Simulation summary

Meep, on r²SCAN run on Ti6ON2 in P42/mnm finished: wire-grid polarizer extinction ratio at 365 nm = 25.2 dB, wire-grid polarizer transmittance at 365 nm = 65 %
Meep, on r²SCAN run on ScZrRu2 in Fm-3m, no. 225 finished: wire-grid polarizer extinction ratio at 365 nm = 53.7 dB, wire-grid polarizer transmittance at 365 nm = 59 %
Meep, on r²SCAN run on Y2Ni2Se in R-3m, no. 166 finished: wire-grid polarizer extinction ratio at 365 nm = 23.4 dB, wire-grid polarizer transmittance at 365 nm = 65 %
Meep, on r²SCAN run on Ho3As2S in Immm, no. 71 finished: wire-grid polarizer extinction ratio at 365 nm = 20.4 dB, wire-grid polarizer transmittance at 365 nm = 69 %
Meep, on r²SCAN run on Hf4CN3 in R-3m finished: wire-grid polarizer extinction ratio at 365 nm = 5.8 dB, wire-grid polarizer transmittance at 365 nm = 65 %
Meep, on r²SCAN+rVV10 run on Hg3Te2Se in Imm2, no. 44 finished: wire-grid polarizer extinction ratio at 365 nm = 16.9 dB, wire-grid polarizer transmittance at 365 nm = 69 %
Meep, on r²SCAN+U with the gap of HSE06 run on fresnoite-type K2V3O8 finished: wire-grid polarizer extinction ratio at 365 nm = 2.8 dB, wire-grid polarizer transmittance at 365 nm = 85 %
Meep, on r²SCAN run on Nd4HgS2 in Cmcm, no. 63 finished: wire-grid polarizer extinction ratio at 365 nm = 15.5 dB, wire-grid polarizer transmittance at 365 nm = 63 %
Meep, on r²SCAN run on TiCrMn in Amm2, no. 38 finished: wire-grid polarizer extinction ratio at 365 nm = 39.5 dB, wire-grid polarizer transmittance at 365 nm = 66 %